In2SeS, isolated sheet | DFT-PBEsol | effective mass of electrons: 0.21 m_0
Zr3Ge3N8 in C2, +0.5% biaxial strain in the (100) plane | DFT (LDA) | effective mass of electrons: 0.64 m_0
Ca2ZrSnO6 in Pmm2 | DFT-PBEsol | effective mass of electrons: 0.41 m_0
LiGaO2 in Pna21 | mBJ | effective mass of electrons: 0.51 m_0
KSrCO3F in P-6m2, -1% biaxial strain in the (0001) plane | GLLB-SC | effective mass of electrons: 0.65 m_0
Ge2CO6 in C2, +4.5% shear strain between [010] and [100] | WC | effective mass of electrons: 0.55 m_0
MgHg3Ge2Se8 in C2, -0.8% biaxial strain in the (001) plane | PBEsol+D3(BJ) | effective mass of electrons: 0.05 m_0
Mg6HgTe7 in R3m | r2SCAN+D3(BJ) | effective mass of electrons: 0.15 m_0
NaSb in P2_1/c, -2.4% biaxial strain in the (100) plane | DFT-r2SCAN | effective mass of electrons: 0.28 m_0
SnGe3Se2Te2 in Pm | rev-vdW-DF2 (remark: doubtful: the gap is so narrow that the bands may be inverted) | effective mass of electrons: 0.25 m_0
SnC3O8 in C2 | DFT-PBEsol | effective mass of electrons: 0.70 m_0
Ta2O5 in Pmmn, +2.25% biaxial strain in the (001) plane | GLLB-SC | effective mass of electrons: 0.57 m_0
InGa2AlO6 in Cm | DFT-PBE | effective mass of electrons: 0.23 m_0
Pb2HfSnO6 in P4/mmm, at 10 GPa | revTPSS | effective mass of electrons: 0.26 m_0
Ga3Al5N8 in Cm | DFT-PBE | effective mass of electrons: 0.27 m_0
PbZnSe2 in P-6m2 | r2SCAN+rVV10 (remark: doubtful) | effective mass of electrons: 0.18 m_0